AMSET (on r2SCAN's bands) gives TeS₇ [P2₁/c, #14] (light: 450, lifetime: 1, gap: HSE06, bands: semilocal) an electron mobility μn in the solar cell of 34.7 cm² V⁻¹ s⁻¹ and a μp in the cell of 15.2 cm² V⁻¹ s⁻¹.

AMSET (on r2SCAN's bands) predicts that LiGaAl2As2Se2 [Pmc21] has an electron mobility μn in the solar cell of 380.9 cm² V⁻¹ s⁻¹ and a μp in the cell of 105.5 cm² V⁻¹ s⁻¹.